Calculated properties

Calculations on AgCuSnBi (space group P3m1) with PET-OMat-S (machine-learned potential) yield an elastic constant C44 of 18.60 GPa, a ν (Hill average) of 0.382, a longitudinal sound speed in the polycrystalline material of 2.868 km s⁻¹, an aggregate shear-wave velocity VS of 1.253 km s⁻¹ and a Debye temperature from elastic wave velocities of 147.8 K. With GLLB-SC, we obtain for Ge4SSe2Te (space group Pm) an effective mass of electrons of 0.27 m0. Calculations on NiCdZn2 (space group P4/mmm) with PET-OMat-S (machine-learned potential) yield a minimum optical phonon frequency ω_min at the Γ point (imaginary modes negative) of 58.75 cm-1. With PBE, we obtain for RbGeBrI2 (space group Cm) (+3.6% uniaxial strain along [001]) a directionally averaged hole effective mass (harmonic mean) of 0.394 m0 and a uniaxial stress σ (positive in tension) of 0.313 GPa. With SevenNet-l3i5 (machine-learned potential), we obtain for TiFePd3Ni3 (space group P-4m2) a B0 of 180 GPa. With PBE, we obtain for MgZnO2 (space group P-4m2) (shear strain of +3% between the [100] and [001] directions) a minimum optical phonon frequency ω_min at the Γ point (imaginary modes negative) of 180.8 cm-1 and an orientationally averaged electronic relative permittivity εr,∞ of 3.776. With SevenNet-0 (machine-learned potential), we obtain for Ca2ScVO6 (space group I4/m) (+2% equibiaxial strain in (001)) a cell volume per atom of 12 Å³ per atom. With PBE, we obtain for B2 LiCl a total energy with respect to the NaCl-type structure of 282.1 meV/atom. With PBE, we obtain for Ga2Al2GeO8 (space group C2/m) (+1.2% uniaxial strain along [001]) a theoretical bandgap energy of 2.8 eV. With optB88-vdW, we obtain for HfZrTi2S8 (space group P3m1) (+1.5% biaxial strain in the (0001) plane) a cell volume per atom of 21 Å³ per atom. With PBE+D3(BJ), we obtain for Zn6P3BrCl2 (space group P31m) a formation enthalpy of -0.4 eV per atom. With LDA, we obtain for MgGa3 (space group Pm-3m) a near-Fermi-level density of states (DOS, window half-width ≈ 0.2 eV) of 0.347 states/eV per atom and an average electron speed at the Fermi level of 12.85 10⁵ m/s. With PBEsol, we obtain for MgCdAl4O8 (space group F-43m) a B0 of 190 GPa. Calculations on Ti2BSn (space group P6_3/mmc) with PBE yield a near-Fermi-level density of states (DOS, window half-width ≈ 0.2 eV) of 0.353 states/eV per atom. Calculations on HfCoGa5 (space group P4/mmm) (lattice fixed to that of YCoGa5) with PBE yield a mean distance to the closest neighbouring atom of 2.635 Å and an average distance from the Hf site to its 12 nearest neighbors of 2.976 Å. Calculations on Na3NbO8 (space group I-42m) with PBE (remark: without LO-TO splitting) yield a highest-frequency Γ mode without LO–TO splitting of 880 cm-1.